{"compound": "MoRe2O9", "space_group": "P4/mmm", "method": "DFT (LDA)", "heat of formation [eV atom⁻¹]": -2.06}